Simulation summary

We ran r2SCAN+U on TlNiCl3 (space group P63/mmc) and found that its field gradient Vzz (Tl) is 5.37 ×10²¹ V/m², its field gradient's asymmetry (Tl) is 0.00, its field gradient Vzz (Ni) is 0.199 ×10²¹ V/m², its field gradient's asymmetry (Ni) is 0.10, its quadrupole coupling size (Ni) is 0.779 MHz and its highest NQR line (Ni) is 0.390 MHz.
We ran DFT-r2SCAN on YSc2Mg3 (space group P4/mmm) and found that its field gradient Vzz (Y) is -1.60 ×10²¹ V/m², its field gradient's asymmetry (Y) is 0.09, its field gradient Vzz (Sc) is 0.21 ×10²¹ V/m², its field gradient's asymmetry (Sc) is 0.92, its quadrupole coupling size (Sc) is 1.14 MHz and its highest NQR line (Sc) is 0.222 MHz.
We ran r2SCAN+rVV10 on AgSb6Te10 (space group R-3m) and found that its field gradient Vzz (Ag) is 0.37 ×10²¹ V/m² and its field gradient's asymmetry (Ag) is 0.00.
When C10H20MgO12 (space group P-1) is calculated with r2SCAN+rVV10, the field gradient Vzz (Mg) is 0.77 ×10²¹ V/m², the field gradient's asymmetry (Mg) is 0.34, the quadrupole coupling size (Mg) is 3.72 MHz and the highest NQR line (Mg) is 1.09 MHz.